Simulation summary

Calculations on Ba₃Os₂RuRh₃P₆ [F222] with BEEF-vdW (remark: doubtful: it includes the strain energy of another functional's geometry) yield an energy of mixing from BaRuRhP2 and BaOsRhP2 in the I-4m2 structure of -1.729 meV/atom.